First-principles data

Calculations on cesium thallium bismuth fluoride (Cs$_{2}$TlBiF$_{6}$) in Fm$\bar{3}$m with PBEsol, harmonic yield a lowest zone-centre optic phonon wavenumber calculated with PBEsol (negative when imaginary) of -75 cm⁻¹, a PBEsol maximum zone-center phonon frequency without the nonanalytic term of 446 cm⁻¹, a PBEsol-calculated frequency of the lowest-lying cell-doubling phonon (negative for an unstable mode) of -74 cm⁻¹, a PBEsol frequency of the most unstable phonon mode (negative, or 0 if no mode is unstable) of -75 cm⁻¹, a PBEsol highest phonon frequency ω$_{max}$ of 446 cm⁻¹ and a PBEsol phonon frequency of the octahedral tilting mode (imaginary shown as negative) of -75 cm⁻¹. Calculations on barium tin sulfide (BaSnS$_{2}$) in P2$_{1}$/c with PBEsol, harmonic yield a lowest zone-centre optic phonon wavenumber calculated with PBEsol (negative when imaginary) of 23 cm⁻¹, a PBEsol maximum zone-center phonon frequency without the nonanalytic term of 276 cm⁻¹, a PBEsol-calculated frequency of the lowest-lying cell-doubling phonon (negative for an unstable mode) of 16 cm⁻¹, a PBEsol frequency of the most unstable phonon mode (negative, or 0 if no mode is unstable) of 0 cm⁻¹, a PBEsol highest phonon frequency ω$_{max}$ of 292 cm⁻¹ and an average phonon wavenumber in GGA-PBEsol of 144 cm⁻¹. With PBEsol, harmonic, we obtain for Ir2BeSi in Fm-3m a lowest zone-centre optic phonon wavenumber calculated with PBEsol (negative when imaginary) of 174 cm⁻¹, a PBEsol maximum zone-center phonon frequency without the nonanalytic term of 375 cm⁻¹, a PBEsol-calculated frequency of the lowest-lying cell-doubling phonon (negative for an unstable mode) of 84 cm⁻¹, a PBEsol frequency of the most unstable phonon mode (negative, or 0 if no mode is unstable) of 0 cm⁻¹, a PBEsol highest phonon frequency ω$_{max}$ of 514 cm⁻¹ and an average phonon wavenumber in GGA-PBEsol of 245 cm⁻¹. Calculations on Li$_{4}$CaEuPb$_{2}$ intermetallic in P4/mmm with PBEsol, harmonic yield a lowest zone-centre optic phonon wavenumber calculated with PBEsol (negative when imaginary) of 57 cm⁻¹, a PBEsol maximum zone-center phonon frequency without the nonanalytic term of 321 cm⁻¹, a PBEsol-calculated frequency of the lowest-lying cell-doubling phonon (negative for an unstable mode) of 41 cm⁻¹, a PBEsol frequency of the most unstable phonon mode (negative, or 0 if no mode is unstable) of 0 cm⁻¹, a PBEsol highest phonon frequency ω$_{max}$ of 336 cm⁻¹ and an average phonon wavenumber in GGA-PBEsol of 191 cm⁻¹. Calculations on potassium silver selenide (KAgSe) in P$\bar{6}$m2 (element: K) with PBEsol, harmonic yield a lowest zone-centre optic phonon wavenumber calculated with PBEsol (negative when imaginary) of 75 cm⁻¹, a PBEsol maximum zone-center phonon frequency without the nonanalytic term of 162 cm⁻¹, a PBEsol-calculated frequency of the lowest-lying cell-doubling phonon (negative for an unstable mode) of 38 cm⁻¹, a PBEsol frequency of the most unstable phonon mode (negative, or 0 if no mode is unstable) of 0 cm⁻¹, a PBEsol highest phonon frequency ω$_{max}$ of 198 cm⁻¹ and an average phonon wavenumber in GGA-PBEsol of 103 cm⁻¹. With PBEsol, harmonic, we obtain for rubidium thiocyanate (RbSCN) in R3m a lowest zone-centre optic phonon wavenumber calculated with PBEsol (negative when imaginary) of 54 cm⁻¹, a PBEsol maximum zone-center phonon frequency without the nonanalytic term of 2049 cm⁻¹, a PBEsol-calculated frequency of the lowest-lying cell-doubling phonon (negative for an unstable mode) of -60 cm⁻¹, a PBEsol frequency of the most unstable phonon mode (negative, or 0 if no mode is unstable) of -60 cm⁻¹ and a PBEsol highest phonon frequency ω$_{max}$ of 2086 cm⁻¹. With PBEsol, harmonic, we obtain for barium copper sulfide (BaCu$_{2}$S$_{2}$) in I4/mmm (element: Cu) a lowest zone-centre optic phonon wavenumber calculated with PBEsol (negative when imaginary) of 78 cm⁻¹, a PBEsol maximum zone-center phonon frequency without the nonanalytic term of 301 cm⁻¹, a PBEsol-calculated frequency of the lowest-lying cell-doubling phonon (negative for an unstable mode) of 54 cm⁻¹, a PBEsol frequency of the most unstable phonon mode (negative, or 0 if no mode is unstable) of 0 cm⁻¹, a PBEsol highest phonon frequency ω$_{max}$ of 301 cm⁻¹ and an average phonon wavenumber in GGA-PBEsol of 150 cm⁻¹. With PBEsol, harmonic, we obtain for hafnium zirconium nitride (Hf$_{3}$Zr$_{3}$N) in R3 a lowest zone-centre optic phonon wavenumber calculated with PBEsol (negative when imaginary) of 87 cm⁻¹, a PBEsol maximum zone-center phonon frequency without the nonanalytic term of 516 cm⁻¹, a PBEsol-calculated frequency of the lowest-lying cell-doubling phonon (negative for an unstable mode) of 60 cm⁻¹, a PBEsol frequency of the most unstable phonon mode (negative, or 0 if no mode is unstable) of 0 cm⁻¹, a PBEsol highest phonon frequency ω$_{max}$ of 517 cm⁻¹ and an average phonon wavenumber in GGA-PBEsol of 188 cm⁻¹. With PBEsol, harmonic, we obtain for ordered CuNI$_{0.5}$Br$_{0.5}$ in Pmn2$_{1}$ a lowest zone-centre optic phonon wavenumber calculated with PBEsol (negative when imaginary) of 17 cm⁻¹, a PBEsol maximum zone-center phonon frequency without the nonanalytic term of 2147 cm⁻¹, a PBEsol-calculated frequency of the lowest-lying cell-doubling phonon (negative for an unstable mode) of 10 cm⁻¹, a PBEsol frequency of the most unstable phonon mode (negative, or 0 if no mode is unstable) of 0 cm⁻¹, a PBEsol highest phonon frequency ω$_{max}$ of 2152 cm⁻¹ and an average phonon wavenumber in GGA-PBEsol of 267 cm⁻¹. Calculations on high-temperature hexagonal barium aluminum oxide with PBEsol, harmonic yield a lowest zone-centre optic phonon wavenumber calculated with PBEsol (negative when imaginary) of 41 cm⁻¹, a PBEsol maximum zone-center phonon frequency without the nonanalytic term of 956 cm⁻¹, a PBEsol-calculated frequency of the lowest-lying cell-doubling phonon (negative for an unstable mode) of -76 cm⁻¹, a PBEsol frequency of the most unstable phonon mode (negative, or 0 if no mode is unstable) of -76 cm⁻¹ and a PBEsol highest phonon frequency ω$_{max}$ of 965 cm⁻¹. Calculations on Ba$_{2}$AlSbO$_{6}$ in Fm$\bar{3}$m with PBEsol, harmonic yield a lowest zone-centre optic phonon wavenumber calculated with PBEsol (negative when imaginary) of 137 cm⁻¹, a PBEsol maximum zone-center phonon frequency without the nonanalytic term of 713 cm⁻¹, a PBEsol-calculated frequency of the lowest-lying cell-doubling phonon (negative for an unstable mode) of 98 cm⁻¹, a PBEsol frequency of the most unstable phonon mode (negative, or 0 if no mode is unstable) of 0 cm⁻¹, a PBEsol highest phonon frequency ω$_{max}$ of 713 cm⁻¹ and an average phonon wavenumber in GGA-PBEsol of 318 cm⁻¹. Calculations on LuY3O6 in R-3 with PBEsol, harmonic yield a lowest zone-centre optic phonon wavenumber calculated with PBEsol (negative when imaginary) of 85 cm⁻¹, a PBEsol maximum zone-center phonon frequency without the nonanalytic term of 625 cm⁻¹, a PBEsol-calculated frequency of the lowest-lying cell-doubling phonon (negative for an unstable mode) of 64 cm⁻¹, a PBEsol frequency of the most unstable phonon mode (negative, or 0 if no mode is unstable) of 0 cm⁻¹, a PBEsol highest phonon frequency ω$_{max}$ of 645 cm⁻¹ and an average phonon wavenumber in GGA-PBEsol of 314 cm⁻¹.